When the AlAsSb (Sb content 87.5%)–InGaAs (In content 81.25%) heterointerface, strained to InP (001) is calculated with HSE06+SOC, the electron barrier from the first layer into the second is -1.021 eV, the hole barrier from the first layer into the second is 0.266 eV, the calculated first layer's gap is 1.176 eV and the calculated second layer's gap is 0.421 eV. When In0.5Al0.5P/Al0.0625Ga0.9375As on GaP0.6875Sb0.3125(001) is calculated with HSE06+SOC, the electron barrier from the first layer into the second is -0.089 eV, the hole barrier from the first layer into the second is -0.729 eV, the calculated first layer's gap is 2.201 eV and the calculated second layer's gap is 1.383 eV. We ran HSE06+SOC on Zn0.875Cd0.125Te/ZnTe on GaSb(001) and found that its electron barrier from the first layer into the second is 0.107 eV, its hole barrier from the first layer into the second is 0.011 eV, its calculated first layer's gap is 1.841 eV and its calculated second layer's gap is 1.959 eV. We ran HSE06+SOC on the ZnCdS (Zn content 81.25%)–ZnSSe (Se content 50%) heterointerface, strained to Zn0.6875Mg0.3125S (001) and found that its electron barrier from the first layer into the second is 0.171 eV, its hole barrier from the first layer into the second is -0.440 eV, its calculated first layer's gap is 3.038 eV and its calculated second layer's gap is 2.769 eV. We ran HSE06+SOC on the Hg0.125Zn0.375Cd0.5S0.4375Se0.5625–Hg0.1875Mg0.8125S0.75Te0.25 heterointerface, strained to InP (001) and found that its electron barrier from the first layer into the second is 0.563 eV, its hole barrier from the first layer into the second is 0.001 eV, its calculated first layer's gap is 1.623 eV and its calculated second layer's gap is 2.188 eV. When the Al0.3125Ga0.6875As0.75P0.25–InAlP (In content 25%) heterointerface, strained to AlAs0.4375P0.5625 (110) is calculated with HSE06+SOC, the electron barrier from the first layer into the second is -0.344 eV, the hole barrier from the first layer into the second is 0.673 eV, the calculated first layer's gap is 1.846 eV and the calculated second layer's gap is 2.175 eV. We ran HSE06+SOC on the ZnSTe (Te content 75%)–Hg0.5625Zn0.4375Se0.6875Te0.3125 heterointerface, strained to CdS0.5625Se0.4375 (001) and found that its electron barrier from the first layer into the second is -1.280 eV, its hole barrier from the first layer into the second is -0.010 eV, its calculated first layer's gap is 1.760 eV and its calculated second layer's gap is 0.469 eV. When AlAs/In0.6875Al0.3125P on GaAs(110) is calculated with HSE06+SOC, the electron barrier from the first layer into the second is 0.055 eV, the hole barrier from the first layer into the second is -0.018 eV, the calculated first layer's gap is 1.969 eV and the calculated second layer's gap is 2.006 eV.